Simulation summary

Within r2SCAN on HSE06 geometries, a Br substitutional on O in baddeleyite-type HfO2 (charge +2, spin 1/2, on the O site with 3 Hf at a mean 2.08 Å, about C1 symmetry, nucleus: Hf with 7 O at 2.06 to 2.31 Å and 1 Br at 2.86 Å, 2.17 Å from the atom with the most spin) (remark: this charge is never the stable one) is found to have a local spin population from Voronoi analysis of -0.007 electrons.